Computed values

CoO6Sr2Ta in Fm-3m by Boltzmann equation in r2SCAN+U → average lattice thermal conductivity at 300 K from the Boltzmann transport equation with r2SCAN+U 7.47 W/m·K, κ_lat along the lowest-conductivity axis (T = 300 K, BTE, r²SCAN+U) 7.47 W/m·K, ratio of κph along the most conductive direction to that along the least conductive (300 K, Boltzmann equation, r²SCAN+U) 1.00
CoKNi2O6 in P-31m, temperature: 300 by Boltzmann equation in r2SCAN+U → average lattice thermal conductivity at 300 K from the Boltzmann transport equation with r2SCAN+U 34.94 W/m·K, coherence fraction κC/κL at 300 K (r2SCAN+U, BTE) 3 %